{"compound": "CuGa3As2Te2", "space_group": "P-4m2", "system": "(114) face", "method": "r²SCAN+rVV10", "surface energy γ [J m-2]": 0.64}
{"compound": "Tl3F5", "space_group": "Pnma", "method": "r²SCAN", "magnetic moment per atom [μB per atom]": 0.00}